Calculated properties

* orthorhombic Mn5Al (Cmmm, no. 65), spin polarization neglected: r²SCAN formation energy per atom 0.3 eV/atom
* rhombohedral NaGe3SbTe5 (R3m, no. 160): HSE calculated electronic band gap 1.1 eV